Computed values

formula, symmetry, functional, result, observed
LuCoSi₂, "P6₃/mmc, hexagonal", r²SCAN, net moment 0.00 μB/atom, -
SrNi₂As₂, "I4/mmm, tetragonal", r²SCAN, density 6.46 g/cm³; cohesive energy 4.10 eV/atom; states at Fermi level 0.63 per eV per atom, -
rock-salt ZrC, Fm-3m, GGA-PBE, bulk modulus 223 GPa, bulk modulus = 206 GPa (298 K)
iron antimonate (FeSbO₄), "P2/c, monoclinic", r2SCAN+U, largest atomic moment 4.02 μB; magnetisation 0.00 T; lead of parallel spins over the best other order -23 meV per magnetic atom, -
RbMgP, P4/nmm, GGA-PBE, calculated band gap 1.45 eV, -
aluminum niobate (AlNbO₄), "Cmcm, orthorhombic", r2SCAN+rVV10, volume 11.9 Å³/atom, -
CsLiNb₂O₆, "P3̄, trigonal", r2SCAN+rVV10, density 4.20 g/cm³; energy above competing phases 51 meV/atom; cohesive energy 6.06 eV/atom, -
K₂Mn₂TeO₆, "C2/m, monoclinic", r2SCAN+U, volume 14.8 Å³/atom, -
ThSbN, I4/mmm, r²SCAN, net moment 0.00 μB/atom, -
NaMn₄AsSe₃, "P4mm, tetragonal", r2SCAN+rVV10, volume 26.2 Å³/atom, -
IrAu4Zn5, P4mm, r²SCAN, density 14.29 g/cm³; energy above competing phases 21 meV/atom; cohesive energy 3.03 eV/atom; states at Fermi level 0.23 per eV per atom, -
silicon diiodide (SiI₂), "P1̄, triclinic", r2SCAN+D4, energy of formation -0.30 eV/atom, -